2H-aluminum nitride, substitutional Au impurity at the Al site (Au_{Al}), charge state +1, 3 unpaired electrons, free-carrier scattering neglected, directionally averaged by PBEsol (partly with r2SCAN force constants) + T-matrix and Boltzmann transport (remark: the same calculation in r2SCAN missed its lab check on dopants that give free carriers; the defect's scattering is probably a little low; leaves out scattering by the defect's spin or reorientation; from a small supercell, whose images affect the defect strongly) → 300 K lattice thermal conductivity at a defect density of 1E17 cm-3 309 W/(m·K), phonon thermal conductivity at 300 K and a defect density of 1 × 10¹⁸ cm⁻³ 293 W/(m·K), phonon contribution to the thermal conductivity at 300 K with 1 × 10¹⁹ defects per cm³ 236 W/(m·K), phonon thermal conductivity at 300 K and a defect density of 1 × 10²⁰ cm⁻³ 107 W/(m·K), lattice thermal conductivity κL (300 K, 1e21 defects/cm³) 24.2 W/(m·K)
wurtzite zinc oxide, substitutional As impurity at the Zn site (As_{Zn}), charge +1, defect conc. 1E20 cm-3, w/o free-carrier scattering by HSE06 (partly with r2SCAN force constants) + T-matrix and Boltzmann transport (remark: the same calculation in r2SCAN missed its lab check on dopants that give free carriers; the defect's scattering is probably a little low) → 300 K lattice thermal conductivity k⊥c 25.4 W/(m·K), lattice thermal conductivity along the c axis at 300 K 26.8 W/(m·K)
rocksalt magnesium oxide, substitutional Rh impurity at the Mg site (Rh_{Mg}), charge +1, defect conc. 1E20 cm-3, w/o free-carrier scattering by r2SCAN + T-matrix and Boltzmann transport (remark: this method missed its lab check on dopants that give free carriers) → κL (300 K, defect mass perturbation only) 44.1 W/(m·K)
3C-SiC (space group F-43m), La on Si's site, charge -1, no free-carrier scattering by PBEsol (partly with r2SCAN force constants) + T-matrix and Boltzmann transport (remark: the same calculation in r2SCAN missed its lab check on dopants that give free carriers; the defect's scattering is probably a little low; may not be converged in the phonon mesh; rough, as it's largely extrapolated to long waves; from a small supercell, whose images affect the defect strongly) → lattice thermal conductivity κL (300 K, 1e21 defects/cm³) 43.4 W/(m·K)
wurtzite beryllium oxide (space group P63mc, no. 186), substitutional P impurity at the Be site (P_{Be}), +3 charge state, 1 × 10²⁰ defects per cm³, excluding scattering by free carriers, isotropic average by PBEsol (partly with r2SCAN force constants) + T-matrix and Boltzmann transport (remark: the same calculation in r2SCAN missed its lab check on dopants that give free carriers; the defect's scattering is probably a little low; from a small supercell, whose images affect the defect strongly; the force constants are rough) → lattice thermal conductivity at 300 K with defect scattering from force-constant changes only 172 W/(m·K)
zinc-blende BP (space group F-43m), interstitial Cu, charge +1, no free-carrier scattering by HSE06 (partly with r2SCAN force constants) + T-matrix and Boltzmann transport (remark: the same calculation in r2SCAN missed its lab check on dopants that give free carriers) → 300 K lattice thermal conductivity at a defect density of 1E17 cm-3 529 W/(m·K), phonon thermal conductivity at 300 K and a defect density of 1 × 10¹⁸ cm⁻³ 496 W/(m·K), phonon contribution to the thermal conductivity at 300 K with 1 × 10¹⁹ defects per cm³ 390 W/(m·K), phonon thermal conductivity at 300 K and a defect density of 1 × 10²⁰ cm⁻³ 197 W/(m·K), lattice thermal conductivity κL (300 K, 1e21 defects/cm³) 62.1 W/(m·K)
ZnInGaO4 (space group R3m), Si on Ga's site, ordered model, charge +1, no free-carrier scattering, 1e20 defects/cm³, averaged over directions by PBEsol (partly with r2SCAN force constants) + T-matrix and Boltzmann transport (remark: the same calculation in r2SCAN missed its lab check on dopants that give free carriers; the defect's scattering is probably a little low; the real, disordered material conducts heat much less well) → 300 K lattice thermal conductivity with phonon MFPs boundary-limited to 20 nm 5.13 W/(m·K), 300 K lattice thermal conductivity with phonon MFPs boundary-limited to 100 nm 9.17 W/(m·K), 300 K lattice thermal conductivity with phonon MFPs boundary-limited to 1000 nm 15.7 W/(m·K)
C (space group Fd-3m), Gd on C's site, charge -1, no free-carrier scattering, 1e20 defects/cm³ by HSE06 (partly with r2SCAN force constants) + T-matrix and Boltzmann transport (remark: the same calculation in r2SCAN missed its lab check on dopants that give free carriers; from a small supercell, whose images affect the defect strongly) → 300 K lattice thermal conductivity with phonon MFPs boundary-limited to 20 nm 60.4 W/(m·K), 300 K lattice thermal conductivity with phonon MFPs boundary-limited to 100 nm 154 W/(m·K), 300 K lattice thermal conductivity with phonon MFPs boundary-limited to 1000 nm 277 W/(m·K)
zincblende Ge0.5Si0.5, substitutional Mn impurity at the Si site (Mn_{Si}), ordered configuration, charge state 0, spin S = 3/2, n_def = 1 × 10²⁰ cm⁻³ by HSE06 (partly with r2SCAN force constants) + T-matrix and Boltzmann transport (remark: the same calculation in r2SCAN missed its lab check; leaves out scattering by the defect's spin or reorientation; rough, as its electronic state depends on the k-points; the real, disordered material conducts heat much less well) → κL (300 K, defect mass perturbation only) 113 W/(m·K), lattice thermal conductivity at 300 K with defect scattering from force-constant changes only 31.3 W/(m·K)
zincblende aluminum antimonide, substitutional Sn impurity at the Al site (Sn_{Al}), defects of charge +1, ignoring scattering from mobile carriers by HSE06 (partly with r2SCAN force constants) + T-matrix and Boltzmann transport (remark: the same calculation in r2SCAN missed its lab check on dopants that give free carriers; the defect's scattering is probably a little low) → 300 K lattice thermal conductivity at a defect density of 1E17 cm-3 68.5 W/(m·K), phonon thermal conductivity at 300 K and a defect density of 1 × 10¹⁸ cm⁻³ 67.4 W/(m·K), phonon contribution to the thermal conductivity at 300 K with 1 × 10¹⁹ defects per cm³ 59.0 W/(m·K), phonon thermal conductivity at 300 K and a defect density of 1 × 10²⁰ cm⁻³ 33.5 W/(m·K), lattice thermal conductivity κL (300 K, 1e21 defects/cm³) 12.5 W/(m·K)
wurtzite gallium nitride, substitutional Nb impurity at the Ga site (Nb_{Ga}), +2 charge state, 1 × 10²⁰ defects per cm³, excluding scattering by free carriers, isotropic average by PBEsol (partly with r2SCAN force constants) + T-matrix and Boltzmann transport (remark: the same calculation in r2SCAN missed its lab check on dopants that give free carriers; the defect's scattering is probably a little low; from a small supercell, whose images affect the defect strongly) → lattice thermal conductivity at 300 K with defect scattering from force-constant changes only 149 W/(m·K)
monoclinic gallium oxide, substitutional N impurity at the O site (N_{O}), N off-center from the threefold O site adjoining two tetrahedrally coordinated Ga, charge state +1, at 1×10²⁰ defects cm⁻³, direction-averaged, excluding scattering by free carriers by PBEsol (partly with r2SCAN force constants) + T-matrix and Boltzmann transport (remark: the same calculation in r2SCAN missed its lab check on dopants that give free carriers; the defect's scattering is probably a little low) → 300 K lattice thermal conductivity with phonon MFPs boundary-limited to 20 nm 5.17 W/(m·K), 300 K lattice thermal conductivity with phonon MFPs boundary-limited to 100 nm 8.27 W/(m·K), 300 K lattice thermal conductivity with phonon MFPs boundary-limited to 1000 nm 12.5 W/(m·K)
β-Si3N4 (space group P63/m), Er on Si's site, charge -1, no free-carrier scattering, averaged over directions by HSE06 (partly with r2SCAN force constants) + T-matrix and Boltzmann transport (remark: the same calculation in r2SCAN missed its lab check on dopants that give free carriers; the defect's scattering is probably a little low; this method makes the pure crystal's conductivity far too high) → 300 K lattice thermal conductivity at a defect density of 1E17 cm-3 202 W/(m·K), phonon thermal conductivity at 300 K and a defect density of 1 × 10¹⁸ cm⁻³ 188 W/(m·K), phonon contribution to the thermal conductivity at 300 K with 1 × 10¹⁹ defects per cm³ 131 W/(m·K), phonon thermal conductivity at 300 K and a defect density of 1 × 10²⁰ cm⁻³ 49.4 W/(m·K)
diamond-cubic germanium, Bi on a lattice site (Bi_{Ge}), defects of charge +1, ignoring scattering from mobile carriers by r2SCAN + T-matrix and Boltzmann transport (remark: this method missed its lab check on dopants that give free carriers) → 300 K lattice thermal conductivity at a defect density of 1E17 cm-3 60.3 W/(m·K), phonon thermal conductivity at 300 K and a defect density of 1 × 10¹⁸ cm⁻³ 59.3 W/(m·K), phonon contribution to the thermal conductivity at 300 K with 1 × 10¹⁹ defects per cm³ 53.4 W/(m·K), phonon thermal conductivity at 300 K and a defect density of 1 × 10²⁰ cm⁻³ 36.3 W/(m·K), lattice thermal conductivity κL (300 K, 1e21 defects/cm³) 15.0 W/(m·K)
zincblende aluminum phosphide, substitutional Ti impurity at the Al site (Ti_{Al}), charge +1, defect conc. 1E20 cm-3, w/o free-carrier scattering by HSE06 (partly with r2SCAN force constants) + T-matrix and Boltzmann transport (remark: the same calculation in r2SCAN missed its lab check on dopants that give free carriers) → κL (300 K, defect mass perturbation only) 84.3 W/(m·K)
bixbyite indium oxide (space group Ia-3, no. 206), O vacancy, defects of charge +2, ignoring scattering from mobile carriers by PBEsol (partly with r2SCAN force constants) + T-matrix and Boltzmann transport (remark: the same calculation in r2SCAN missed its lab check on dopants that give free carriers; the defect's scattering is probably a little low; the change in the bonds probably reaches beyond the atoms calculated; a lower structure may have been missed; this charge state may not be the stable one) → 300 K lattice thermal conductivity at a defect density of 1E17 cm-3 12.8 W/(m·K), phonon thermal conductivity at 300 K and a defect density of 1 × 10¹⁸ cm⁻³ 12.8 W/(m·K), phonon contribution to the thermal conductivity at 300 K with 1 × 10¹⁹ defects per cm³ 12.6 W/(m·K), phonon thermal conductivity at 300 K and a defect density of 1 × 10²⁰ cm⁻³ 11.1 W/(m·K), lattice thermal conductivity κL (300 K, 1e21 defects/cm³) 7.00 W/(m·K)